Calculated properties

TASK predicts that P substituting for Zn (4-fold site) in Zn2TiO4 (space group P4322) (1 in 8) has a net spin moment of the cell of 1 μB and a largest spin moment on one atom of 0.442 μB.
r2SCAN+rVV10 predicts that Ca substituting for Sr in SrFe2OSe2 (space group Pmmn) (1 in 4) (remark: not the ground state) has a net spin moment of the cell of 32 μB and a largest spin moment on one atom of 3.364 μB.
r2SCAN+D3(BJ)-ATM gives an Al_Ge center in Ba2ZrGeO6 (space group Fm-3m) (1/4 substitution) (remark: doubtful) a net spin moment of the cell of 0.000 μB and a largest spin moment on one atom of 0.000 μB.
r2SCAN+D3(BJ) gives a Ca_K center in ordered Cs0.5K0.5O (space group C2/c) (1/8 substitution) a net spin moment of the cell of 1 μB and a largest spin moment on one atom of 0.039 μB.
DFT-r2SCAN predicts that a neutral N interstitial in In2Ga2AlN5 (space group Cm) (30-atom cell) has a net spin moment of the cell of 1.074 μB and a largest spin moment on one atom of 0.291 μB.
DFT-PBEsol gives a Ru_Cr center in CrIr3 (space group Pm-3m) (1/8 substitution) (remark: doubtful) a net spin moment of the cell of 9.738 μB.
DFT-HSE06 predicts that a Sn_Nb center in SrAlNbO5 (space group C2/c) (1/4 substitution) has a net spin moment of the cell of 1 μB.
optB88-vdW gives a Ta_As center (6-fold site) in monoclinic As2Te3 (1/12 substitution) (remark: doubtful: the moment doesn't fit the electron count, so bands are partly filled on this k-mesh) a net spin moment of the cell of 0.527 μB and a largest spin moment on one atom of 0.231 μB.
DFT (LDA) gives a Zr_Zn center (site 1 of 8) in ZnS (space group P3m1) (1/24 substitution) (remark: doubtful: the moment doesn't fit the electron count, so bands are partly filled on this k-mesh) a net spin moment of the cell of 1.875 μB and a largest spin moment on one atom of 1.549 μB.
DFT-PBEsol gives a Zn_Sn center in rutile SnO2 (1/8 substitution) (remark: doubtful: the moment doesn't fit the electron count, so bands are partly filled on this k-mesh) a net spin moment of the cell of 1.018 μB and a largest spin moment on one atom of 0.128 μB.
DFT-PBEsol predicts that a S_C center (6-fold site) in Al6C3N2 (space group R-3m) (1/12 substitution) (remark: doubtful) has a net spin moment of the cell of 0.444 μB and a largest spin moment on one atom of 0.015 μB.
DFT-PBEsol predicts that Cl substituting for S in KNa2PO3S (space group Cm) (1 in 4) has a net spin moment of the cell of 1 μB and a largest spin moment on one atom of 0.139 μB.
DFT-PBEsol gives a neutral Bi vacancy in LiSrBi (space group Pnma) (24-atom cell) (remark: doubtful: the moment doesn't fit the electron count, so bands are partly filled on this k-mesh) a net spin moment of the cell of 0.863 μB and a largest spin moment on one atom of 0.044 μB.
mTASK gives an O_Br center (site 2 of 2) in RbK2SbBr6 (space group R3) (1/18 substitution) a net spin moment of the cell of 1 μB and a largest spin moment on one atom of 0.232 μB.
DFT-PBEsol predicts that a Zn_Ga center (next to 2 As and 2 Bi) in Ga4As3Bi (space group C2) (1/24 substitution) (remark: doubtful) has a net spin moment of the cell of 0.208 μB and a largest spin moment on one atom of 0.022 μB.
DFT-r2SCAN predicts that Pb substituting for Sc in zircon-type ScVO4 (space group I41/amd) (25% Pb) (remark: doubtful: the moment doesn't fit the electron count, so bands are partly filled on this k-mesh) has a net spin moment of the cell of 0.843 μB and a largest spin moment on one atom of 0.189 μB.